First-principles data

a-InGaZnO$_{4}$ cooled at a rate of 270 × 10¹² K/s, O atom (bonded to 2 In and 2 Zn; 3.92 Å from the defect) at interstitial H (charge -1; as H on metal; nearest metals Ga at 1.7 Å, Ga at 1.8 Å, Ga at 2.5 Å, In at 2.8 Å and Ga at 3.2 Å)
functional: DFT-r2SCAN
remark: such values missed their lab check; a learned potential made the glass; usually not the lowest form at this charge; includes a lasting rearrangement of the glass; the sign means little, as η is near 1
quadrupole coupling C_Q of ¹⁷O: 2.15 MHz
field-gradient asymmetry η: 0.99